1. Hf2Ge (I4/mcm), -1.6% biaxial strain in the (110) plane: HSE volume 19 Å³ per atom
2. HfZr$_{7}$C$_{4}$P (R3m): MS-PBEl volume 17 Å³ per atom
3. LiMnAu$_{4}$Zn$_{2}$ (P4/mmm): r²SCAN (remark: not the ground state) volume 16 Å³ per atom
4. ordered In$_{0.6}$Sc$_{0.4}$N (C2/m): PET-OMAD-S (machine-learned potential) volume 12 Å³ per atom